Calculated properties

K2SnSeTe (P21/m) / PET-OMAD-S (machine-learned potential) / shear modulus (Hill average): 9.53 GPa / Young's modulus (Hill average): 23.46 GPa / highest zone-centre vibration of the computed cell: 216.0 cm⁻¹ / Poisson's ratio (Hill average): 0.231 / longitudinal speed of sound in a polycrystal: 2.792 km/s / transverse speed of sound in a polycrystal: 1.651 km/s
FrPbSb (C2/m) / PET-MAD-S 1.6 (machine-learned potential) / shear modulus (Hill average): 7.15 GPa / Young's modulus (Hill average): 18.14 GPa / Poisson's ratio (Hill average): 0.268 / longitudinal speed of sound in a polycrystal: 1.837 km/s / transverse speed of sound in a polycrystal: 1.034 km/s / elastic Debye temperature: 95.81 K
Ca<sub>2</sub>MnO<sub>3</sub> (Immm) / GGA-PBEsol / shear modulus (Hill average): 63.13 GPa / Young's modulus (Hill average): 162.7 GPa / largest spin moment on one atom: 4.307 μB / Poisson's ratio (Hill average): 0.288 / longitudinal speed of sound in a polycrystal: 7.236 km/s / transverse speed of sound in a polycrystal: 3.946 km/s
IrCo4Al5 (Cmmm) / PET-OMat-S (machine-learned potential) / shear modulus (Hill average): 100.4 GPa / Young's modulus (Hill average): 254.8 GPa / Poisson's ratio (Hill average): 0.269 / longitudinal speed of sound in a polycrystal: 6.411 km/s / transverse speed of sound in a polycrystal: 3.605 km/s / elastic Debye temperature: 520.2 K
Sc3Ir2Sn (P4/mmm) / PET-OMat-S (machine-learned potential) / shear modulus (Hill average): 43.21 GPa / Young's modulus (Hill average): 113.5 GPa / elastic constant C11: 191.9 GPa / elastic constant C12: 53.16 GPa / elastic constant C13: 72.60 GPa / elastic constant C33: 137.7 GPa
YSbO<sub>3</sub> (R3m) / MACE-MPA-0+D3(BJ) (machine-learned potential) / shear modulus (Hill average): 28.07 GPa / Young's modulus (Hill average): 74.67 GPa / highest zone-centre vibration of the computed cell: 689.8 cm⁻¹ / Poisson's ratio (Hill average): 0.330 / longitudinal speed of sound in a polycrystal: 4.798 km/s / transverse speed of sound in a polycrystal: 2.415 km/s
Fe9PtPd2 (P-3m1) / MACE-MPA-0 (machine-learned potential) / shear modulus (Hill average): 40.24 GPa / Young's modulus (Hill average): 110.7 GPa / elastic constant C11: 237.1 GPa / elastic constant C12: 115.9 GPa / elastic constant C13: 91.43 GPa / elastic constant C33: 259.1 GPa
ordered Zn<sub>0.25</sub>Hg<sub>0.75</sub>S<sub>0.5</sub>Se<sub>0.5</sub> (C2) / GGA-PBEsol / shear modulus (Hill average): 18.07 GPa / Young's modulus (Hill average): 49.18 GPa / highest zone-centre vibration of the computed cell: 290.1 cm⁻¹ / energy of mixing from Hg2SSe and Zn2SSe in the I-42d structure: 7.335 meV/atom / Poisson's ratio (Hill average): 0.361 / longitudinal speed of sound in a polycrystal: 3.380 km/s
Ti<sub>4</sub>VBi<sub>2</sub> (I4/mcm) / MACE-MPA-0 (machine-learned potential) / shear modulus (Hill average): 41.68 GPa / Young's modulus (Hill average): 106.5 GPa / elastic constant C11: 153.1 GPa / elastic constant C12: 58.75 GPa / elastic constant C13: 42.33 GPa / elastic constant C33: 128.6 GPa
Zr<sub>3</sub>MoAl<sub>2</sub>N<sub>2</sub> (P3m1) / PET-OMat-S (machine-learned potential) / shear modulus (Hill average): 84.84 GPa / Young's modulus (Hill average): 211.2 GPa / elastic constant C11: 231.5 GPa / elastic constant C12: 73.81 GPa / elastic constant C13: 98.96 GPa / elastic constant C33: 239.2 GPa
Ti<sub>2</sub>Co<sub>2</sub>NiSi<sub>4</sub> (P-3m1) / PET-OMat-S (machine-learned potential) / shear modulus (Hill average): 63.31 GPa / Young's modulus (Hill average): 166.8 GPa / elastic constant C11: 232.4 GPa / elastic constant C12: 128.6 GPa / elastic constant C13: 100.6 GPa / elastic constant C33: 249.1 GPa
InAl<sub>6</sub>Sb<sub>7</sub> (R3m) / PET-OMAD-S+D3(BJ) (machine-learned potential) / shear modulus (Hill average): 26.89 GPa / Young's modulus (Hill average): 69.16 GPa / elastic constant C11: 95.12 GPa / elastic constant C12: 35.90 GPa / elastic constant C13: 29.88 GPa / elastic constant C33: 102.8 GPa
Ag<sub>7</sub>Au<sub>2</sub> (C2/m) / EAM (force field) / shear modulus (Hill average): 31.40 GPa / Young's modulus (Hill average): 86.14 GPa / highest zone-centre vibration of the computed cell: 172.4 cm⁻¹ / Poisson's ratio (Hill average): 0.371 / longitudinal speed of sound in a polycrystal: 3.505 km/s / transverse speed of sound in a polycrystal: 1.585 km/s
Cu<sub>5</sub>AuSn<sub>2</sub> (Amm2) / PET-OMat-S (machine-learned potential) / shear modulus (Hill average): 27.34 GPa / Young's modulus (Hill average): 75.21 GPa / Poisson's ratio (Hill average): 0.376
PbZrCaSrO6 (R3, #146) / HSE / shear modulus (Hill average): 68.65 GPa / Young's modulus (Hill average): 177.3 GPa / elastic constant C11: 260.6 GPa / elastic constant C12: 119.4 GPa / elastic constant C13: 89.22 GPa / elastic constant C33: 184.3 GPa
SiSnBi (Cm) / GGA-PBEsol / shear modulus (Hill average): 24.53 GPa / Young's modulus (Hill average): 62.72 GPa / Poisson's ratio (Hill average): 0.278 / longitudinal speed of sound in a polycrystal: 3.151 km/s / transverse speed of sound in a polycrystal: 1.746 km/s / elastic Debye temperature: 199.5 K